Computed values

According to r2SCAN, an O atom (bonded to 1 In and 2 Ga; 3.60 Å from the defect) at an O vacancy (charge +2; the missing O was bonded to 2 Ga and 2 Zn; nearest metals Ga at 2.1 Å, Zn at 2.2 Å, Zn at 2.3 Å, Ga at 2.3 Å and In at 3.4 Å) in amorphous InGaZnO4 generated with a cooling rate of 3 K/ps (remark: not checked against measurements; a learned potential made the glass; without the cell's charged background, about 0.2 eV higher per unit of positive charge; with the core hole its sign may differ) has an initial-state O 1s binding-energy shift (relative to its element's mean in the defect-free film) of 0.43 eV and an initial-state O 1s binding-energy shift (relative to the same atom without the defect) of 0.12 eV.